DFT results

HfO2 (polar orthorhombic Pca2₁) doped with Eu on 12.5% of the cation sublattice and charge-balanced by vacancies on 3.12% of O sites (zero stress, single Hf28Eu4O62 SQS, single domain, axis 1 ∥ long axis, axis 3 ∥ P (fluorite reference)) was studied in LDA (remark: not checked against measurements), where its elastic constant C44 equals 76 GPa, its elastic constant C55 equals 65 GPa and its elastic constant C66 equals 104 GPa.
Sn-doped polar orthorhombic (Pca2_1) Hf0.5Zr0.5O2 with Sn on 6.25% of the cation sites and uncompensated vacancies on 1.56% of the O sites (zero stress, single Hf15Zr15Sn2O63 SQS, single domain, axis 1 ∥ long axis, axis 3 ∥ P (fluorite reference)) was studied in r²SCAN (remark: not checked against measurements), where its elastic constant C44 equals 85 GPa, its elastic constant C55 equals 77 GPa and its elastic constant C66 equals 115 GPa.
Within r²SCAN, polar orthorhombic (Pca21) HfO2 with Gd on 3.12% of the cation sites and F on 1.56% of the anion sites (stress-free, one quasi-random Hf31GdO63F cell, single domain, axis 1 the long one and 3 along the polarization as counted from fluorite) (remark: not checked against measurements) is found to have an elastic constant C44 of 95 GPa, an elastic constant C55 of 90 GPa and an elastic constant C66 of 132 GPa.
Within LDA, polar orthorhombic (Pca21) HfO2 with Sc on 3.12% of the cation sites and Nb on 3.12% of the cation sites (stress-free, one quasi-random Hf30ScNbO64 cell, single domain, axis 1 the long one and 3 along the polarization as counted from fluorite) (remark: not checked against measurements) is found to have an elastic constant C44 of 95 GPa, an elastic constant C55 of 101 GPa and an elastic constant C66 of 143 GPa.
Within HSE, La-doped, O-deficient Pca2_1 HfO2 with La on 6.25% of cation sites and O vacancies on 1.56% (charge-compensating) plus 3.12% (uncompensated) of the O sites (zero stress, single Hf30La2O61 SQS, single domain, axis 1 ∥ long axis, axis 3 ∥ P (fluorite reference)) (remark: not checked against measurements) is found to have an elastic constant C44 of 91 GPa, an elastic constant C55 of 76 GPa and an elastic constant C66 of 112 GPa.
Within r2SCAN+rVV10, polar orthorhombic (Pca21) HfO2 with La on 12.5% of the cation sites and compensating vacancies on 3.12% of the O sites ((001) film at 0% biaxial strain, one quasi-random Hf28La4O62 cell, single domain, axis 1 the long one and 3 along the polarization as counted from fluorite) (remark: not checked against measurements) is found to have an elastic constant C44 of 78 GPa, an elastic constant C55 of 66 GPa and an elastic constant C66 of 86 GPa.
Within r2SCAN+rVV10, polar orthorhombic (Pca21) Hf0.5Zr0.5O2 ((001) film at -2% biaxial strain, one quasi-random Hf16Zr16O64 cell, single domain, axis 1 the long one and 3 along the polarization as counted from fluorite) (remark: not checked against measurements) is found to have an elastic constant C44 of 97 GPa, an elastic constant C55 of 107 GPa and an elastic constant C66 of 154 GPa.
Within r2SCAN+rVV10, orthorhombic Pca2_1 ZrO2 with Y and Ge on 6.25% and 3.12% of the cation sites and compensating V_O on 1.56% of the O sites (zero stress, single Zr29Y2GeO63 SQS, single domain, axis 1 ∥ long axis, axis 3 ∥ P (fluorite reference)) (remark: not checked against measurements) is found to have an elastic constant C44 of 70 GPa, an elastic constant C55 of 65 GPa and an elastic constant C66 of 104 GPa.